Computed values

[rev-vdW-DF2] Si(001)-(2×1) surface terminated with hydrogen except at the reaction site, band of the scissor of GeH2 bonded to two Ge (one mode per cell) at the reacting site after the step Ge2H6(g) → Ge2H5* + H* (at the two atoms of one dimer (bare Ge and bare Ge)), cell area 2.4 nm² (remark: the product may have lower forms): vibrational frequency in the harmonic approximation = 828 cm-1
[TASK on r²SCAN+rVV10 geometries] 2H-MoS₂:Os (P63/mmc, [Os] = 7.7×10²⁰ cm⁻³, 4.17% of Mo sites), bulk layered crystal, periodic neutral dopants, undoped r2SCAN+rVV10 lattice, site symmetry mm2, no SOC (remark: not checked against measurements; one dopant per cell can't show mixed charge states): number of free carriers per dopant atom in the host bands = 0.00
[r2SCAN meta-GGA] amorphous In-Ga oxide (In:Ga = 1:1), O atom (neighbours Ga at 1.87 Å (which has 4 O), Ga at 1.99 Å (5 O), In at 2.06 Å (4 O); 3.91 Å from the defect) at an O vacancy (charge 0; the missing O was bonded to 3 Ga; nearest metals Ga at 1.4 Å, Ga at 1.9 Å, Ga at 2.3 Å, In at 3.4 Å and Ga at 3.7 Å) (remark: not checked against measurements; a learned potential made the glass; with the core hole its sign may differ): O 1s binding energy shift in the initial-state approximation, relative to the O mean in the pristine film = -0.36 eV, initial-state oxygen 1s core-electron binding energy minus that of the same atom without the defect = -0.68 eV
[r2SCAN meta-GGA] GaAs in F-43m, (111) surface, 19.6 Å slab, relaxed in the 1×1 cell, cut between atomic planes 2.46 Å apart, with Ga outermost on one side and As on the other (remark: may depend on the slab's thickness; on a k-mesh that may miss the band edges): calculated slab band gap including surface states = 0.00 eV
[r²SCAN on HSE06 geometries] wurtzite aluminum nitride, substitutional magnesium on the aluminum site next to substitutional sulfur on the nitrogen site (Mg_{Al}–S_{N}), charge +1, spin 1/2, about Cs symmetry, nucleus: N with 3 Al at 1.90 to 1.96 Å and 1 Mg at 2.12 Å, with the most spin: ¹⁴N NQCC = 4.56 MHz, spin-up minus spin-down electron count in the atom's Voronoi cell = 0.617 electrons
[r²SCAN ΔSCF on r²SCAN+rVV10 geometries] bare Cu(111), C atom (in C10H14CuO4; bonded to H, 2 C and Cu) of the adsorbed product of the step Cu(acac)2 → Cu(acac)* + acac*, coverage 1.14 per nm² (remark: not checked against measurements; the product may have lower forms): C 1s BE shift from C with 4 bonded H neighbors in CH₄ vapor (WF of the adsorbate-free surface added) = -1.84 eV, carbon 1s chemical shift (initial-state part, relative to carbon bonded to 4 H in CH₄ vapour, after adding the work function of the surface without adsorbates) = 1.67 eV, final-state (FS) term of the C 1s CLS (ref. C bound to 4 H in CH₄ gas, adsorbate-free surface WF added) = -3.51 eV
[r2SCAN meta-GGA] amorphous In-Ga oxide (In:Ga = 1:5), O atom (bonded to 1 In and 2 Ga; 2.63 Å from the defect) at interstitial H (charge +1; as a hydroxyl; nearest metals Ga at 2.3 Å, Ga at 2.5 Å, Ga at 2.7 Å, In at 2.9 Å and In at 3.1 Å) (remark: not checked against measurements; a learned potential made the glass; without the cell's charged background, about 0.2 eV higher per unit of positive charge; with the core hole its sign may differ): O 1s binding energy shift in the initial-state approximation, relative to the O mean in the pristine film = -0.41 eV, initial-state oxygen 1s core-electron binding energy minus that of the same atom without the defect = 0.18 eV
[r²SCAN+rVV10 with HSE06 band edges] zinc blende indium antimonide, substitutional niobium on the indium site (Nb_{In}) (remark: an unsure finite-size correction; spin-orbit coupling matters here, and is left out; less sure for a partly filled d or f shell; a lower state may be missing; a charge may not be stable; this method missed its lab check): (0/+) donor level above the valence band = 0.03 eV, (0/+) donor level below the conduction band = 0.33 eV